DFT results

| Crystal | Symmetry | Case | Theory | Remark | Result |
|---|---|---|---|---|---|
| WIr3 | Pm-3m | - | DFT (LDA) | - | density of states N(E) averaged over approximately E<sub>F</sub> ± 0.2 eV 0.676 states/eV per atom; average Fermi velocity 4.795 10⁵ m/s |
| 1T-vanadium disulfide | - | - | DFT (r2SCAN) | - | density of states N(E) averaged over approximately E<sub>F</sub> ± 0.2 eV 0.338 states/eV per atom; average Fermi velocity 1.507 10⁵ m/s; spin polarization around the Fermi energy 69.32 %; highest spin magnetic moment among all atomic sites 1.093 μ_B |
| Mg<sub>3</sub>CuS<sub>3</sub>Se | Cm, no. 8 | with the lattice vectors of Mg<sub>3</sub>CdS<sub>3</sub>Se | DFT (LDA) | - | density of states N(E) averaged over approximately E<sub>F</sub> ± 0.2 eV 0.558 states/eV per atom |
| Zr<sub>3</sub>C<sub>2</sub> | P-3m1, no. 164 | (11-20) plane strained biaxially by -0.75% | DFT (r2SCAN) | - | density of states N(E) averaged over approximately E<sub>F</sub> ± 0.2 eV 0.489 states/eV per atom; strain energy 1.695 meV atom⁻¹; average in-plane stress (tensile positive) -2.350 GPa |
| Ta<sub>2</sub>Cu | I4/mcm, no. 140 | - | HSE12 | - | density of states N(E) averaged over approximately E<sub>F</sub> ± 0.2 eV 0.424 states/eV per atom |
| SiC | P-6m2 | - | GFN1-xTB (tight binding) | - | density of states N(E) averaged over approximately E<sub>F</sub> ± 0.2 eV 0.402 states/eV per atom; average Fermi velocity 5.725 10⁵ m/s; relative energy E<sub>rel</sub> (reference: P63mc structure) 1350 meV atom⁻¹ |
| CaSc<sub>2</sub>Pt<sub>3</sub> | P4/mmm, no. 123 | - | AM05 | - | density of states N(E) averaged over approximately E<sub>F</sub> ± 0.2 eV 0.540 states/eV per atom |
| Co2PdAl3 | P4/mmm | - | mBEEF | - | density of states N(E) averaged over approximately E<sub>F</sub> ± 0.2 eV 0.264 states/eV per atom |
| L21 ZrCu<sub>2</sub>In | - | - | WC | - | density of states N(E) averaged over approximately E<sub>F</sub> ± 0.2 eV 0.329 states/eV per atom; average Fermi velocity 6.919 10⁵ m/s |
| LaCoIn<sub>5</sub> | P4/mmm, no. 123 | - | PBEsol+SOC | - | density of states N(E) averaged over approximately E<sub>F</sub> ± 0.2 eV 0.402 states/eV per atom |
| LaRu<sub>2</sub>SiAs | I4mm, no. 107 | - | MS-B86bl | - | density of states N(E) averaged over approximately E<sub>F</sub> ± 0.2 eV 0.427 states/eV per atom |
| Zn3Ag | P-6m2 | on the lattice of Au3Ag | HISS | doubtful | density of states N(E) averaged over approximately E<sub>F</sub> ± 0.2 eV 0.265 states/eV per atom; average Fermi velocity 9.816 10⁵ m/s |